Calculated properties

When rhombohedral Y₈SiBi₃Te₄ [R3̄m] is calculated with HSE06, the density of states N(E) averaged over approximately EF ± 0.4 eV is 0.310 states/eV per atom.

When trigonal SrMg₃Cu₈ [P3m1] is calculated with mBEEF, the density of states N(E) averaged over approximately EF ± 0.4 eV is 0.335 states/eV per atom.

We ran WC on Te substituting for Cd in CdO [Fm-3m] (25% Te) and found that its density of states N(E) averaged over approximately EF ± 0.4 eV is 0.320 states/eV per atom.

We ran vdW-DF3-opt1 on Oᵢ⁰ in tetragonal ScPdIn₅ [P4/mmm] (28 atoms/cell) and found that its density of states N(E) averaged over approximately EF ± 0.4 eV is 0.400 states/eV per atom.

When Geᵢ⁰ in trigonal Mn₂Ga₂Ge [P3̄m1] (30 atoms/cell) is calculated with PBEsol, the density of states N(E) averaged over approximately EF ± 0.4 eV is 0.563 states/eV per atom, the spin polarisation of the electronic states near the Fermi level is 0.41 %, the total spin magnetic moment of the cell is 23.06 μB and the maximum site-projected spin moment is 2.355 μB.

When Mo2As3 [C2/m] is calculated with HSE06, the density of states N(E) averaged over approximately EF ± 0.4 eV is 0.258 states/eV per atom.

We ran BEEF-vdW on A15 Nb₃Sn and found that its density of states N(E) averaged over approximately EF ± 0.4 eV is 1.192 states/eV per atom.

We ran HSE06 on Ga substituting for Si in Mn5Si3 [P63/mcm] (1 in 12) and found that its density of states N(E) averaged over approximately EF ± 0.4 eV is 0.318 states/eV per atom, its spin polarisation of the electronic states near the Fermi level is -28.14 %, its total spin magnetic moment of the cell is 62.27 μB and its maximum site-projected spin moment is 3.651 μB.

We ran r2SCAN on rhombohedral Ba₄ZrTaRu₂O₁₂ [R3̄m] and found that its density of states N(E) averaged over approximately EF ± 0.4 eV is 0.225 states/eV per atom, its spin polarisation of the electronic states near the Fermi level is -99.10 % and its maximum site-projected spin moment is 0.950 μB.

We ran r2SCAN+SOC on niobium-site vanadium (7-fold site) in monoclinic Nb₃B₄ [C2/m] (1 in every 15 substituted) and found that its density of states N(E) averaged over approximately EF ± 0.4 eV is 0.299 states/eV per atom.

We ran r2SCAN+SOC on Sn_{Al} in hcp Al (1 in every 48 substituted) and found that its density of states N(E) averaged over approximately EF ± 0.4 eV is 0.410 states/eV per atom.

When Sr_{La} (next to 8 Ag and 6 La) in tetragonal La₅Ag₃ [P4/mmm] (1 in every 20 substituted) is calculated with OFR2, the density of states N(E) averaged over approximately EF ± 0.4 eV is 1.180 states/eV per atom.

We ran LDA on Br_{Te} in orthorhombic Y₅Ni₂Te [Fmmm] (1 in every 4 substituted) and found that its density of states N(E) averaged over approximately EF ± 0.4 eV is 1.032 states/eV per atom.

When Cl_{O} (next to 1 Ir and 1 W) in trigonal NbWIrO₉ [P3] (1 in every 27 substituted) is calculated with HSE06 (remark: doubtful: the cell isn't fully relaxed), the density of states N(E) averaged over approximately EF ± 0.4 eV is 0.104 states/eV per atom.

When Ba5As2P [Ama2] is calculated with PBEsol, the density of states N(E) averaged over approximately EF ± 0.4 eV is 0.428 states/eV per atom.

When a neutral P vacancy (6-fold site) in ZrRu6P4 [P-6m2] (33-atom cell) is calculated with r2SCAN+SOC, the density of states N(E) averaged over approximately EF ± 0.4 eV is 0.463 states/eV per atom.

When Ba_{Sr} in tetragonal SrZn₂Al₆ [P4/mmm] (1 in every 4 substituted) is calculated with optB88-vdW (remark: doubtful), the density of states N(E) averaged over approximately EF ± 0.4 eV is 0.422 states/eV per atom.

We ran HSE06+D3(BJ) on monoclinic Nb₂TeSe₅ [Pm] and found that its density of states N(E) averaged over approximately EF ± 0.4 eV is 0.241 states/eV per atom.

When orthorhombic Pd₂NiPt₃Si₄ [Amm2] is calculated with LDA, the density of states N(E) averaged over approximately EF ± 0.4 eV is 0.188 states/eV per atom.

We ran PBEsol on V_{Ge}⁰ in trigonal Fe₂Co₃Ge [P3̄m1] (36 atoms/cell) (remark: doubtful) and found that its density of states N(E) averaged over approximately EF ± 0.4 eV is 0.798 states/eV per atom, its spin polarisation of the electronic states near the Fermi level is -47.93 % and its total spin magnetic moment of the cell is 58.78 μB.

When orthorhombic Mn₂Pt₆Ni [Fmmm] is calculated with HSEsol (remark: not the ground state), the density of states N(E) averaged over approximately EF ± 0.4 eV is 0.395 states/eV per atom, the spin polarisation of the electronic states near the Fermi level is 0.82 % and the maximum site-projected spin moment is 4.148 μB.

We ran TASK on V substituting for Nb in Nb3Au [Pm-3n] (16.7% V) and found that its density of states N(E) averaged over approximately EF ± 0.4 eV is 0.886 states/eV per atom, its spin polarisation of the electronic states near the Fermi level is 21.15 %, its total spin magnetic moment of the cell is 2.407 μB and its maximum site-projected spin moment is 2.075 μB.

When C_{B} in orthorhombic W₂NiB₂ [Immm] (1 in every 14 substituted) is calculated with SOGGA11, the density of states N(E) averaged over approximately EF ± 0.4 eV is 0.324 states/eV per atom.

We ran BEEF-vdW on tetragonal TaRu₂ [I4₁/amd] and found that its density of states N(E) averaged over approximately EF ± 0.4 eV is 0.950 states/eV per atom.